Q: What does LDA give for Li2 Se2 V1 (P-4m2)?
A: The total magnetic moment per atom is 0.59 μB/atom.

Q: What does r2SCAN give for ZrMo3Fe3Si6 (Cmm2) (at 20 GPa) (remark: not the ground state)?
A: The total magnetic moment per atom is 0.54 μB/atom.

Task: estimate the PBEsol result for Sr2HfMnO6 (P4/mmm) (-3% uniaxial strain along [001], other dimensions held) (remark: not the ground state).
Answer: total magnetic moment per atom 0.30 μB/atom

Q: What does PBE give for Fe1 S4 Sb1 (Cmmm)?
A: The total magnetic moment per atom is 0.00 μB/atom.

Task: estimate the r2SCAN result for Co1 Cu3 (Pmmm).
Answer: total magnetic moment per atom 0.46 μB/atom

Q: What does WC give for Ni5 Y1 (P6/mmm) (+3% equibiaxial strain in (0001))?
A: The total magnetic moment per atom is 0.20 μB/atom.

Task: estimate the PBEsol result for Ag1 Ni1 (R-3m) (in the unit cell of NiCu).
Answer: total magnetic moment per atom 0.00 μB/atom

Q: What does PBE+U give for Mn2 O7 Sn2 Sr1 (Cmcm)?
A: The total magnetic moment per atom is 0.00 μB/atom.

Q: What does r2SCAN give for Co1 Rh1 (P-3m1)?
A: The total magnetic moment per atom is 1.10 μB/atom.

Task: estimate the PBEsol result for Al1 Co1 (P-6m2).
Answer: total magnetic moment per atom 0.29 μB/atom

Q: What does PBEsol give for CrSeTe (P3m1) (+0.75% shear strain between [0001] and [11-20])?
A: The total magnetic moment per atom is 0.78 μB/atom.

Task: estimate the PBE result for MnNbP2 (P-3m1).
Answer: total magnetic moment per atom 0.49 μB/atom

Q: What does LDA (VWN) give for Co1 Cu2 Ni1 (Cm) (in the unit cell of CoPt2Ni)?
A: The total magnetic moment per atom is 0.55 μB/atom.

Q: What does PBE+U give for Al2 Mn1 Te4 (I-42m) (+5.4% shear, axes [001] and [100])?
A: The total magnetic moment per atom is 0.00 μB/atom.

Q: What does r2SCAN give for Cr1 N1 (I4/mmm) (+2.25% shear, axes [110] and [001])?
A: The total magnetic moment per atom is 0.00 μB/atom.

Task: estimate the PBE+D3(BJ) result for Bi1 Se4 V1 (P-6m2).
Answer: total magnetic moment per atom 0.17 μB/atom